First-principles data

B4TaY (Pmmm, #47) by PET-OMAD-S (machine-learned potential) => V/N 10.2 Å^3/atom
Hg2Cd2S3Se (P3m1), -1% biaxial strain in the (11-20) plane by Stillinger-Weber (force field) => V/N 25.4 Å^3/atom